Computed values

| crystal | space group | case | method | volume [Å³/atom] |
|---|---|---|---|---|
| Ba2F2IBr | P21/m | 2 + 2 superlattice | DFT-PBEsol | 26.4 |
| hexagonal Br3Cl3La2 | P-6, #174 | m/n superlattice, m = 3, n = 3 | DFT-PBEsol | 28.0 |
| trigonal Cu2IrNi | P3m1, #156 | - | PET-OMat-S (machine-learned potential) | 12.5 |
| Pt2SeSTe2 | P3m1 | 2 + 2 superlattice | PBE+D3(BJ) | 21.0 |